First-principles data

crystal, symmetry, system, method, remark, result
Bi2InTe2Se2Cl, Cm, -, DFT (r2SCAN), doubtful: it relaxed to a cell whose proportions differ from the given one's by over 8%, hole mass (harmonic mean over directions) 0.313 m_e; shear modulus (Hill average) 9.95 GPa; Young's modulus (Hill average) 26.26 GPa; highest zone-centre vibration of the computed cell 184.8 cm⁻¹; energy of mixing from Bi2InSe4Cl and Bi2InTe4Cl in the C2/m structure 19.18 meV/atom; Poisson's ratio (Hill average) 0.320
KAgCdS2, P2/c, -, AM05, -, hole mass (harmonic mean over directions) 1.043 m_e
BaGaAs, P3m1, -, DFT (r2SCAN), -, hole mass (harmonic mean over directions) 0.322 m_e; shear modulus (Hill average) 22.80 GPa; Young's modulus (Hill average) 57.81 GPa; elastic constant C11 70.28 GPa; elastic constant C12 24.10 GPa
Be3Cd3S5Se, P3m1, -, DFT-PBEsol, -, hole mass (harmonic mean over directions) 0.566 m_e; shear modulus (Hill average) 25.82 GPa; Young's modulus (Hill average) 68.84 GPa; elastic constant C11 95.10 GPa; elastic constant C12 45.88 GPa
Na2N3Br, P4/mbm, -, DFT-PBEsol, doubtful, hole mass (harmonic mean over directions) 1.308 m_e
ordered Hf0.5Zr0.5SnO4, Immm, -, DFT-PBEsol, -, hole mass (harmonic mean over directions) 1.703 m_e; shear modulus (Hill average) 93.37 GPa; Young's modulus (Hill average) 242.8 GPa; highest zone-centre vibration of the computed cell 749.7 cm⁻¹; energy of mixing from HfSnO4 and ZrSnO4 in the Cmmm structure 0.121 meV/atom; Poisson's ratio (Hill average) 0.300
MgAg2SnSe4, I-42m, -, DFT (r2SCAN), -, hole mass (harmonic mean over directions) 0.240 m_e
Sn2TiS5Se, Cm, -, DFT (r2SCAN), doubtful, hole mass (harmonic mean over directions) 0.516 m_e
SrPbO2, Pmc21, -, AK13, doubtful, hole mass (harmonic mean over directions) 0.489 m_e
Na4AuBr3, Cmmm, -, GAM, -, hole mass (harmonic mean over directions) 0.854 m_e; shear modulus (Hill average) 9.50 GPa; Young's modulus (Hill average) 24.09 GPa; Poisson's ratio (Hill average) 0.268; longitudinal speed of sound in a polycrystal 2.816 km/s
PbSnSeS, Pmm2, -, vdW-DF2, doubtful: the gap is so narrow that the bands may be inverted, hole mass (harmonic mean over directions) 0.136 m_e
CsLi2As, R-3m, -, rMGGAC, -, hole mass (harmonic mean over directions) 0.505 m_e
Cs3TeO4Cl, P-43m, -, DFT (r2SCAN), doubtful, hole mass (harmonic mean over directions) 4.320 m_e
ordered In0.2Al0.8P0.6As0.4, R3m, -, DFT (r2SCAN), -, hole mass (harmonic mean over directions) 0.354 m_e
Sb3AlSe2S2Te2, Cm, -, rVV10, doubtful, hole mass (harmonic mean over directions) 0.438 m_e
Ba2CdCaSe4, P2/m, -, AM05, -, hole mass (harmonic mean over directions) 0.407 m_e
Zr2TiS2Se4, P3m1, -, r²SCAN+rVV10, doubtful: the gap is so narrow that the bands may be inverted, hole mass (harmonic mean over directions) 0.269 m_e
BaMgH2O2At2, Cm, -, r²SCAN+rVV10, -, hole mass (harmonic mean over directions) 0.928 m_e
ordered Sn0.25Si0.75O2, P3, -, DFT-PBEsol, doubtful, hole mass (harmonic mean over directions) 2.374 m_e
ordered Hg0.2Zn0.8S, I-4m2, -, r²SCAN+D4, -, hole mass (harmonic mean over directions) 0.400 m_e
SrAgPO4, Cmcm, -, DFT (r2SCAN), -, hole mass (harmonic mean over directions) 1.517 m_e; highest zone-centre vibration of the computed cell 1059 cm⁻¹
Y3Se2SF3, R32, -, HLE16, -, hole mass (harmonic mean over directions) 0.764 m_e
HgMg2S2Se, R3m, -, DFT-PBEsol, -, hole mass (harmonic mean over directions) 0.262 m_e; shear modulus (Hill average) 15.41 GPa; Young's modulus (Hill average) 42.20 GPa; elastic constant C11 77.40 GPa; elastic constant C12 46.65 GPa
Ge3Si, P-4m2, at 2 GPa, DFT (LDA), doubtful: the gap is so narrow that the bands may be inverted, hole mass (harmonic mean over directions) 0.089 m_e
CsCuC2, P4/mmm, -, rev-vdW-DF2, doubtful, hole mass (harmonic mean over directions) 0.965 m_e
Sr2Ga2Si2PN5, P1, -, DFT (r2SCAN), -, hole mass (harmonic mean over directions) 1.202 m_e
MgGaInSe2Te2, C2, -, DFT-PBEsol, -, hole mass (harmonic mean over directions) 0.219 m_e; shear modulus (Hill average) 15.61 GPa; Young's modulus (Hill average) 39.91 GPa; Poisson's ratio (Hill average) 0.278; longitudinal speed of sound in a polycrystal 3.189 km/s
ordered Rb0.8Cs0.2H, R-3m, -, DFT (r2SCAN), doubtful, hole mass (harmonic mean over directions) 0.919 m_e
ordered Sc0.2In0.6Ga0.2N, R3m, -, DFT (LDA), -, hole mass (harmonic mean over directions) 0.511 m_e
NaLiS2, P-6m2, -, BEEF-vdW, -, hole mass (harmonic mean over directions) 0.977 m_e; elastic constant C11 57.39 GPa; elastic constant C12 36.47 GPa; elastic constant C13 -5.18 GPa; elastic constant C33 98.85 GPa
Sn2TeS6, P-31m, -, rVV10, -, hole mass (harmonic mean over directions) 0.780 m_e; shear modulus (Hill average) 17.97 GPa; Young's modulus (Hill average) 45.85 GPa; elastic constant C11 100.6 GPa; elastic constant C12 33.65 GPa; elastic constant C13 16.22 GPa
LiMgAuSe2, Pccm, -, DFT (r2SCAN), -, hole mass (harmonic mean over directions) 0.676 m_e